First-principles data

unsupported (111) nanosheet comprising 5 cationic layers of m-Hf0.5Zr0.5O2 (P21/c), alternating Hf/Zr layers, coverage of 3 HCl per 49 Å² surface cell on each side | r²SCAN+rVV10 (remark: not checked against measurements) | effective coordination number in cation layer 1 from the surface, averaged over both faces 6.4 | effective coordination number in cation layer 2 from the surface, averaged over both faces 6.6 | effective coordination number in cation layer 3 from the surface, averaged over both faces 6.7
an SnS-type monolayer of SiGeSeTe (Si and Te above, Ge and Se below), relaxed from a polar start | HSE06 on r²SCAN+rVV10 geometries (remark: not checked against measurements; another form is lower than the polar one) | theoretical band gap 0.93 eV
Ta in Im-3m, Be migration by the vacancy mechanism, on Ta's site, paired with a vacancy of Ta | DFT (r2SCAN) (remark: this method missed its lab check on differences between solutes) | activation energy of diffusion with equilibrium vacancies 3.62 eV | activation energy for diffusion with a frozen-in vacancy concentration 0.45 eV
β-silicon nitride, v_N-H_i associate, N site surrounded by 3 Si atoms averaging 1.74 Å away, m_tot(q = -1) = 1 μB, m_tot(q = -2) = 0 μB, q = -1 not in its ground-state configuration | hybrid DFT (HSE06) (remark: one charge is never the lowest (negative U); such energies were too low in their lab check) | vertical luminescence energy for conduction-band electron capture, initial defect charge -1 1.41 eV | vertical optical transition energy for electron ionization at q = -2 3.42 eV | vertical PL energy, valence band hole captured by the defect at q = -2 2.34 eV | vertical excitation energy from the VBM to the defect level, initial charge state -1 4.35 eV